Calculated properties

* bare Cu(111), surface Cu atom (bonded to 9 Cu, and to Si of the adsorbate; level with the adsorbate-free surface's top heavy atom; one of 2 alike) beside reacted SiH2I2 (split into H2ISi (on Cu) and I (on Cu)), coverage 1.14 per nm²: r2SCAN on r2SCAN+rVV10 geometries (remark: other products may be lower) Bader atomic charge q(Cu) in the electronic ground state 0.01 e, Bader charge of Cu with the core hole (hole charge included) 0.51 e, initial-state ΔBE(Cu 2p3/2) range across like atoms (max − min) 0.34 eV
* O-site N dopant in amorphous InGaZnO (In/Ga/Zn = 1/1/2), at an O site originally bonded to Zn at 1.94 Å, Zn at 2.00 Å, In at 2.12 Å, Ga at 2.14 Å: r²SCAN (remark: a learned potential made the glass; not checked against measurements, and a related check on crystals missed; the RPA puts such levels lower in energy; one site in one model) trap depth Ec − Et (+1/-1) 1.08 eV
* Al2Ta3C [P4132, No. 213], r2SCAN structure: r²SCAN average carrier speed at the Fermi level 3.35 ×10⁵ m/s
* oxygen interstitial defect in a-Ga-Zn-O, Ga/Zn = 1/5, at a site where it rests at charge 0 as a peroxide ion, with O bonded to Zn at 2.03 Å, Zn at 2.04 Å, and O bonded to Zn at 1.90 Å, Zn at 2.16 Å: DD-PBE0 (remark: a learned potential made the glass; not checked against measurements, and a related check on crystals missed; a single hole may be bound too weakly; one site in one model) effective electron correlation energy (U) -0.18 eV
* anatase TiO2 (112) (bulk I41/amd, free-standing slab, 6 cation layers), with 1 NH3 taken up on each face per 29 Å² cell: r2SCAN+rVV10 (remark: not checked against measurements; sensitive to the arrangement of H; the k-mesh can miss a band edge) ionization energy averaged over both surfaces 6.25 eV, mean electron affinity of the two faces 3.52 eV, computed band gap (counting any surface states) 2.71 eV
* the reaction acac* + O* → CH3C(O)CHC(CH2)O* + OH* on Mo(321), acac: acetylacetonate: harmonic transition-state theory on RPBE//rev-vdW-DF2 200 °C forward rate constant per site at unit coverages, log10(k/s⁻¹) 2.6, 300 °C forward rate constant per site at unit coverages, log10(k/s⁻¹) 4.4, 400 °C forward rate constant per site at unit coverages, log10(k/s⁻¹) 5.7, log10 of the reverse rate constant in s⁻¹ at 300 °C, per site at unit coverages 6.0
* isolated neutral Na–Cr atom pair, lowest electronic state found, the interaction energy over the bare nuclei's repulsion: scalar-relativistic r2SCAN (remark: not checked against measurements) interatomic screening function at 0.45 Å separation 0.0912, interatomic screening function at 0.5 Å separation 0.0733, interatomic screening function at 0.6 Å separation 0.0495, interatomic screening function at 0.7 Å separation 0.0358, interatomic screening function at 0.8 Å separation 0.0272, interatomic screening function at 0.9 Å separation 0.0205
* pristine TiN(100), reaction Mo(PhEt)2 → C16H19Mo* + H* (by C-H scission, on the surface's metal atoms; Mo(PhEt)2 = bis(ethylbenzene)molybdenum) at a full inhibitor layer of trimethoxy(propyl)silane (bound by Si(nPr)(OMe)3 → SiC5H13O2* + CH3O*; 1.7 per nm²), less one molecule per cell,, 1.78 nm² cell, gas at 10 Pa: transition-state theory on rev-vdW-DF2//r2SCAN+rVV10 (remark: not checked against measurements; an unconfirmed saddle; its electronic state is in doubt; with estimated vibrations) log10 of the net rate per site in s⁻¹ at 150 °C, for this reaction in the absence of competing ones -6.5, log10 of the net rate per site in s⁻¹ at 250 °C, for this reaction in the absence of competing ones -5.6, log10 of the net rate per site in s⁻¹ at 350 °C, for this reaction in the absence of competing ones -5.0
* reaction GeH2FCl(g) + e⁻ → GeH2Cl⁺(g) + F(g) + 2e⁻: r2SCAN-D4//ωB97X-D3(BJ) (remark: not checked against measurements) thermodynamic energy threshold E_thr at 0 K 13.41 eV
* ZrO2(-111) (monoclinic, hydroxylated, bridging OH at 4.5 nm⁻²), surface O atom (bonded to Zr, and to Zr of the adsorbate; accepting an H bond from O; 0.4 Å above the adsorbate-free surface's top heavy atom) beside the adsorbed product of the step O-Zr(NMe2)3* + O3 → O-Zr(NMe2)2(NMeCH2-OOOH)* (earlier: Zr(NMe2)4 binds at O-H and loses NMe2 as HNMe2), coverage 0.75 per nm²: r2SCAN ΔSCF on r2SCAN+rVV10 geometries (remark: its lab check passed, but had no case like this; the product may have lower forms) oxygen 1s ionisation energy referred to the adsorbate-free surface's vacuum level after calibration against a single measured line 534.44 eV, ΔBE(O 1s) vs. the substrate peak -0.23 eV, O 1s BE shift from the substrate line (initial-state part only) -0.19 eV, ΔBE_final(O 1s) vs. substrate peak -0.04 eV
* C2H2 adsorbed on Rh(111): detailed balance with unit sticking on optB88-vdW//rev-vdW-DF2 (remark: the same calculation in rev-vdW-DF2 missed its lab check on binding energies) desorption rate constant at 200 °C, log10(k/s⁻¹) -11.5, desorption rate constant at 300 °C, log10(k/s⁻¹) -6.6, desorption rate constant at 400 °C, log10(k/s⁻¹) -3.1
* 4H-LaGaO3, stress-free, space group Cc: HSE06 on r2SCAN+rVV10 geometries (remark: not checked against measurements; the 4H hexagonal cell's phonons weren't tested) computed band gap 5.75 eV
* AlN (0001) face covered with adsorbed hydrogen, reaction GaCH3(g) + H* → GaH(CH3)* (insertion in a surface bond) at a surface Al atom, H on three top atoms in four, 1.00 nm² cell: ωB97M-V//r2SCAN+rVV10 (remark: not checked against measurements; other bonds change too; the saddle may be that of another motion) activation energy of the reverse reaction 1.53 eV
* Sn-O bond scission in Sn(OH)3-OSi(OH)3 (Sn silicate cluster model) by H2O2 in water without O-O bond cleavage, 3 further explicit waters, etchant at 1 mol/L, a path on which the metal first binds the new group: r2SCAN-D4/SMD//B3LYP-D4 (remark: this method missed its lab check; the change with temperature is unreliable; the metal has fewer neighbors than in many solids, so may react far more easily than its film; the metal may hold too few waters; ωB97M-V's barriers on metals are below measured ones; forms with a further bridge, which can be much lower, were left out) decadic logarithm of the Eyring–Polanyi rate per bond in s⁻¹ at 80 °C with etchant at 1 mol dm⁻³ 5.8
* a-In2O3, In atom (bonded to 6 O at 2.06 to 2.52 Å), defect-free, quenched sample 4: r²SCAN (remark: such values missed their lab check, which had only other elements; a learned potential made the glass) C_Q (e²qQ/h) of ¹¹⁵In -194 MHz, η (EFG) 0.77
* amorphous mixed oxide of indium, gallium and zinc in the atomic proportions 3:1:2, Zn atom (bonded to 4 O at 1.94 to 2.06 Å), defect-free, quenched sample 6: HSE06 on r2SCAN geometries (remark: such values missed their lab check; a learned potential made the glass) QCC C_Q for Zn-67 13.8 MHz
* freestanding (110)-oriented tetragonal Hf0.5Zr0.5O2 (P42/nmc) thin film with a thickness of 6 cation layers, indexed on a 3.6 × 3.6 × 5.2 Å cell, Hf and Zr in alternate planes, with 1 NH3 taken up on each face per 26 Å² cell: r2SCAN+rVV10 (remark: not checked against measurements; it may have no barrier to the lower form; only metastable) mean cation Bader charge QB in cation layer 1 from the surface, averaged over the upper and lower faces 2.62 e, mean cation Bader charge QB in cation layer 2 from the surface, averaged over the upper and lower faces 2.67 e, mean cation Bader charge QB in cation layer 3 from the surface, averaged over the upper and lower faces 2.67 e
* isolated neutral Ca–Se atom pair, lowest electronic state found, spin-unrestricted: scalar-relativistic r2SCAN Nα − Nβ at R = 0.25 Å 0.00, Nα − Nβ at R = 0.3 Å 0.00, Nα − Nβ at R = 0.35 Å 0.00, Nα − Nβ at R = 0.4 Å 0.00, Nα − Nβ at R = 0.45 Å 2, Nα − Nβ at R = 0.5 Å 2
* Al(acac)* → Al* + acac* on the Co(0001) surface, acac: acetylacetonate: harmonic transition-state theory on r2SCAN+rVV10//rev-vdW-DF2 (remark: the same calculation in rev-vdW-DF2 missed its lab check on barriers; the barrier may be far too high, as the path may not begin at the reactant's lowest pose) log10 kf(200 °C) in s⁻¹ -8.3, log10 kf(300 °C) in s⁻¹ -4.9, log10 kf(400 °C) in s⁻¹ -2.6, log10 of the reverse rate constant in s⁻¹ at 300 °C, per site at unit coverages 8.6
* clean wurtzite ZnO(10-10), surface Zn atom (bonded to 4 O; 0.8 Å below the surface's top heavy atom; one of 8 alike): r2SCAN+rVV10 min. Zn-O bond distance 1.91 Å, max. Zn-O bond distance 2.05 Å
* gaseous Zn(NEtMe)⁺, triplet, cation of: (ethylmethylamido)zinc: r2SCAN-D4//ωB97X-D3(BJ) (remark: the singlet is spin-contaminated, so the true gap is probably about twice this; the ion is at best metastable) electronic energy of the singlet state with respect to the triplet state 0.11 eV
* bare RuAl(110), C atom (bonded to 2 O and C, and to Ru of the surface) of intact adsorbed CF3COOH, coverage 1.00 per nm²: RPBE ΔSCF on r2SCAN+rVV10 geometries (remark: its lab check passed, but had no case like this) Fermi-referenced C 1s XPS binding energy calibrated to a single measured peak 286.90 eV
* amorphous InGaZnO4 quenched at 270 K/ps, Zn atom (bonded to 4 O; 3.82 Å from the defect) at an O vacancy (charge +2; the missing O was bonded to 2 In and 1 Ga; nearest metals Ga at 1.9 Å, In at 2.4 Å, In at 2.6 Å, Ga at 3.5 Å and Ga at 3.5 Å): LAK on r2SCAN geometries (remark: such values missed their lab check; a learned potential made the glass) QCC C_Q for Zn-67 -21.6 MHz
* GaN (wurtzite), Be content 16.7% and Si content 16.7% of cation sites, stress-free, one quasi-random Ga32Be8Si8N48 cell: LDA (remark: not checked against measurements) unit-cell edge length a 3.060 Å, c-axis lattice constant 4.981 Å